Calculated properties

crystal  symmetry  method  net magnetization [μB/atom]
CuGa$_{3}$P$_{2}$S$_{2}$  Pmc2$_{1}$, #26  DFT-HSE06  0.00